Computed values

Ca3Pb (Pm-3m); GGA-PBEsol; theoretical density 4.364 g/cm³; mean nearest-neighbour distance 3.532 angstrom; lattice parameter along the a axis 4.995 angstrom; mean bond length at the Ca site for 12-fold coordination 3.532 angstrom; mean bond length at the Pb site for 12-fold coordination 3.532 angstrom
Bi4AsTe2Se2Br (Cm); PBE+D3(BJ); theoretical density 7.677 g/cm³; mean nearest-neighbour distance 2.905 angstrom; lattice parameter along the a axis 19.61 angstrom; unit-cell parameter b 4.230 angstrom; unit cell dimension c 7.385 angstrom; lattice angle β of the conventional cell 97.59 degrees
GeTiN2O (P21); GGA-PBEsol; theoretical density 3.555 g/cm³; mean nearest-neighbour distance 1.802 angstrom; lattice parameter along the a axis 5.741 angstrom; unit-cell parameter b 5.223 angstrom; unit cell dimension c 5.773 angstrom; lattice angle β of the conventional cell 117.4 degrees
Ta2GaAg5 (P-4m2); GGA-PBE; theoretical density 11.62 g/cm³; mean nearest-neighbour distance 2.816 angstrom; lattice parameter along the a axis 4.646 angstrom; unit cell dimension c 6.427 angstrom; mean bond length at the Ga site for 12-fold coordination 2.957 angstrom; mean bond length at the Ag site for 12-fold coordination 2.968 angstrom
LuZrPt3Au (Cm); GGA-PBE; theoretical density 15.55 g/cm³; mean nearest-neighbour distance 2.833 angstrom; lattice parameter along the a axis 9.523 angstrom; unit-cell parameter b 3.548 angstrom; unit cell dimension c 7.138 angstrom; lattice angle β of the conventional cell 111.8 degrees
MgMn6Sn5Ge (P6mm); r²SCAN; theoretical density 6.984 g/cm³; mean nearest-neighbour distance 2.773 angstrom; lattice parameter along the a axis 5.523 angstrom; unit cell dimension c 9.181 angstrom; mean bond length at the Sn site for 6-fold coordination 2.803 angstrom; mean bond length at the Ge site for 6-fold coordination 2.813 angstrom
Y7InO12 (Pm); r²SCAN; theoretical density 5.677 g/cm³; mean nearest-neighbour distance 2.230 angstrom; lattice parameter along the a axis 9.128 angstrom; unit-cell parameter b 3.379 angstrom; unit cell dimension c 9.225 angstrom; lattice angle β of the conventional cell 107.2 degrees
In3Ga3AsP2Sb3 (Pm); GGA-PBEsol; theoretical density 5.337 g/cm³; mean nearest-neighbour distance 2.506 angstrom; lattice parameter along the a axis 7.390 angstrom; unit-cell parameter b 4.259 angstrom; unit cell dimension c 10.44 angstrom; lattice angle β of the conventional cell 90.04 degrees
ordered Cd0.5Hg0.5Te (Cm); r²SCAN; theoretical density 6.654 g/cm³; mean nearest-neighbour distance 2.841 angstrom; lattice parameter along the a axis 8.032 angstrom; unit-cell parameter b 13.91 angstrom; unit cell dimension c 7.615 angstrom; lattice angle β of the conventional cell 90.00 degrees
CdZnSiO4 (Imma); r²SCAN; theoretical density 5.931 g/cm³; mean nearest-neighbour distance 1.810 angstrom; lattice parameter along the a axis 5.915 angstrom; unit-cell parameter b 6.100 angstrom; unit cell dimension c 8.375 angstrom; mean bond length at the Cd site for 6-fold coordination 2.264 angstrom
Tl3NSeS2 (Cm); GGA-PBE; theoretical density 6.891 g/cm³; mean nearest-neighbour distance 2.338 angstrom; lattice parameter along the a axis 6.929 angstrom; unit-cell parameter b 9.698 angstrom; unit cell dimension c 6.195 angstrom; lattice angle β of the conventional cell 116.9 degrees
ordered InTe0.25Se0.25S0.5 (P3m1); PBE+D3(BJ); theoretical density 5.212 g/cm³; mean nearest-neighbour distance 2.650 angstrom; lattice parameter along the a axis 4.036 angstrom; unit cell dimension c 16.49 angstrom; mean bond length at the Se site for 3-fold coordination 2.655 angstrom; mean bond length at the Te site for 3-fold coordination 2.797 angstrom
WAu (Pm-3m); r²SCAN (remark: doubtful); theoretical density 19.05 g/cm³
La3Rh3SnSb2 (Amm2); GGA-PBEsol; theoretical density 9.035 g/cm³; mean nearest-neighbour distance 2.885 angstrom; lattice parameter along the a axis 4.106 angstrom; unit-cell parameter b 13.00 angstrom; unit cell dimension c 7.491 angstrom; mean bond length at the Sn site for 12-fold coordination 3.163 angstrom
K3B2TaNb2O12 (Amm2); r²SCAN; theoretical density 4.403 g/cm³; mean nearest-neighbour distance 1.841 angstrom; lattice parameter along the a axis 3.902 angstrom; unit-cell parameter b 15.28 angstrom; unit cell dimension c 8.826 angstrom; mean bond length at the Ta site for 6-fold coordination 1.977 angstrom
Sn3Si2GeO12 (P2); GGA-PBE; theoretical density 4.181 g/cm³; mean nearest-neighbour distance 1.752 angstrom; lattice parameter along the a axis 5.889 angstrom; unit-cell parameter b 5.370 angstrom; unit cell dimension c 8.572 angstrom; lattice angle β of the conventional cell 97.45 degrees
Ba3Al3Si2Ge (R32); r²SCAN; theoretical density 4.096 g/cm³; mean nearest-neighbour distance 2.854 angstrom; lattice parameter along the a axis 7.480 angstrom; unit cell dimension c 15.60 angstrom; mean bond length at the Ge site for 3-fold coordination 2.517 angstrom; mean bond length at the Si site for 3-fold coordination 2.482 angstrom
ScBi3O4S2 (Amm2); GGA-PBEsol; theoretical density 8.023 g/cm³; mean nearest-neighbour distance 2.341 angstrom; lattice parameter along the a axis 5.314 angstrom; unit-cell parameter b 5.313 angstrom; unit cell dimension c 11.73 angstrom; mean bond length at the Bi site for 4-fold coordination 2.295 angstrom
niobium carbide (NbC) (P63/mmc); GGA-PBE; theoretical density 6.597 g/cm³; mean nearest-neighbour distance 2.138 angstrom; mean bond length at the Nb site for 4-fold coordination 2.159 angstrom; vs expt.: NbC (face-centred cubic, Fm-3m): density = 7.82 g/cm³
In3Al2GaN6 (P31m); DFT-LDA; theoretical density 6.014 g/cm³; mean nearest-neighbour distance 1.944 angstrom; lattice parameter along the a axis 5.700 angstrom; unit cell dimension c 5.418 angstrom; mean bond length at the Al site for 4-fold coordination 1.933 angstrom; mean bond length at the Ga site for 4-fold coordination 1.995 angstrom
NiPtGeSi (Pm); GGA-PBE; theoretical density 10.02 g/cm³; mean nearest-neighbour distance 2.400 angstrom; lattice parameter along the a axis 5.485 angstrom; unit-cell parameter b 3.571 angstrom; unit cell dimension c 5.997 angstrom; lattice angle β of the conventional cell 90.27 degrees
Hf3Zr2SnO2 (C2); GGA-PBEsol; theoretical density 10.40 g/cm³; mean nearest-neighbour distance 2.219 angstrom; lattice parameter along the a axis 9.728 angstrom; unit-cell parameter b 5.546 angstrom; unit cell dimension c 5.156 angstrom; lattice angle β of the conventional cell 94.27 degrees
ordered Hf0.25Zr0.75Al3 (Amm2); r²SCAN; theoretical density 4.708 g/cm³; mean nearest-neighbour distance 2.821 angstrom; lattice parameter along the a axis 5.647 angstrom; unit-cell parameter b 5.647 angstrom; unit cell dimension c 17.16 angstrom; mean bond length at the Zr site for 12-fold coordination 2.899 angstrom
Pb3STe2 (Fmmm); GGA-PBEsol; theoretical density 8.127 g/cm³; mean nearest-neighbour distance 3.033 angstrom; mean bond length at the S site for 6-fold coordination 3.069 angstrom
YAl4N5 (Immm); GGA-PBE; theoretical density 4.484 g/cm³; mean nearest-neighbour distance 2.042 angstrom; lattice parameter along the a axis 2.969 angstrom; unit-cell parameter b 4.433 angstrom; unit cell dimension c 15.02 angstrom; mean bond length at the Al site for 6-fold coordination 2.118 angstrom
NaAg3Li4S4 (P-43m); GGA-PBE; theoretical density 3.755 g/cm³; mean nearest-neighbour distance 2.611 angstrom; lattice parameter along the a axis 6.058 angstrom; mean bond length at the Na site for 4-fold coordination 2.659 angstrom; mean bond length at the Ag site for 4-fold coordination 2.611 angstrom
rock-salt ytterbium monoxide; GGA-PBE; theoretical density 11.23 g/cm³
In2AlGaSb4 (I-4); GGA-PBEsol; theoretical density 5.340 g/cm³; mean nearest-neighbour distance 2.698 angstrom; lattice parameter along the a axis 6.332 angstrom; unit cell dimension c 12.62 angstrom; mean bond length at the Ga site for 4-fold coordination 2.655 angstrom; mean bond length at the Al site for 4-fold coordination 2.672 angstrom
ordered PdGe0.5Si0.5 (Pmc21); GGA-PBE; theoretical density 8.224 g/cm³; mean nearest-neighbour distance 2.479 angstrom; lattice parameter along the a axis 3.545 angstrom; unit-cell parameter b 6.266 angstrom; unit cell dimension c 5.701 angstrom; mean bond length at the Pd site for 10-fold coordination 2.724 angstrom
Cu2SeSO8 (Amm2); GGA-PBEsol; theoretical density 4.426 g/cm³; mean nearest-neighbour distance 1.637 angstrom; lattice parameter along the a axis 6.479 angstrom; unit-cell parameter b 5.385 angstrom; unit cell dimension c 7.873 angstrom; mean bond length at the Se site for 4-fold coordination 1.676 angstrom
Au2TlGa3 (Fmm2); GGA-PBE; theoretical density 10.78 g/cm³; mean nearest-neighbour distance 2.762 angstrom; lattice parameter along the a axis 5.996 angstrom; unit-cell parameter b 9.364 angstrom; unit cell dimension c 8.863 angstrom; mean bond length at the Tl site for 15-fold coordination 3.343 angstrom
HfZrTi2O8 (P1); GGA-PBEsol; theoretical density 6.511 g/cm³; mean nearest-neighbour distance 1.985 angstrom; lattice parameter along the a axis 4.946 angstrom; unit-cell parameter b 5.042 angstrom; unit cell dimension c 5.115 angstrom; mean bond length at the Hf site for 7-fold coordination 2.114 angstrom